We ran hybrid DFT (HSE06) on Ba4P2O(1 1 0) surface (space group #64) (9.7 Å thick film) and found that its surface energy is 0.56 J/m².
When ZrTiI5Br (space group #8) is calculated with PBEsol+DMFT, the largest lasting moment of a d shell in the paramagnet is 1.546 μB and the largest instantaneous moment of a d shell is 1.923 μB.